ωB97M-V/SMD//B3LYP-D4 gives the first transition state in the aqueous cleavage of the Si-H bond of SiH3-H by F⁻ with NH4⁺ (3 further explicit waters, etchant at 1 mol/L, its parts already together, associative path; at this point: Si-F forms) a Wiberg bond index (WBI) for the Si-H bond to the departing group of 0.94, a charge of the central Si in Knizia's intrinsic atomic orbital scheme of 0.64 e, a q_IAO(leaving H) of -0.17 e and a bond order (Wiberg) of the nascent Si–F bond of 0.18.

ωB97M-V/SMD//B3LYP-D4 predicts that the intermediate in the aqueous oxidation of the Si-H bond of Si(GeH3)3-H (a cluster model of SiGe) by ClO⁻ (3 further explicit waters, etchant at 1 mol/L, multistep oxidation; at this point: adduct) has a Wiberg bond index (WBI) for the Si-H bond to the departing group of 0.90, a charge of the central Si in Knizia's intrinsic atomic orbital scheme of 0.40 e, a q_IAO(leaving H) of -0.14 e and a Wiberg bond index of the newly formed Si–O bond of 0.31.

ωB97M-V/SMD//B3LYP-D4 gives the second intermediate in the aqueous cleavage of the Si-H bond of Si(SiH3)2F-H (a cluster model of silicon) by water (helped by H3PO4) (3 further explicit waters, etchant at 1 mol/L, associative path; at this point: adduct) a Wiberg bond index (WBI) for the Si-H bond to the departing group of 0.91, a charge of the central Si in Knizia's intrinsic atomic orbital scheme of 0.74 e, a q_IAO(leaving H) of -0.16 e and a Wiberg bond index of the newly formed Si–O bond of 0.34.

ωB97M-V/SMD//B3LYP-D4 gives the transition state in the aqueous cleavage of the Si-H bond of Si-H at a corner of a ten-atom cage cut from silicon and capped with H, as on a (111) face (a cluster model of silicon) by HF2⁻ with NH4⁺ (3 further explicit waters, etchant at 1 mol/L, its parts already together, direct path with no adduct; at this point: Si-F forms, Si-H breaks and H transfer) a Wiberg bond index (WBI) for the Si-H bond to the departing group of 0.39, a charge of the central Si in Knizia's intrinsic atomic orbital scheme of 0.53 e, a q_IAO(leaving H) of -0.27 e and a bond order (Wiberg) of the nascent Si–F bond of 0.48.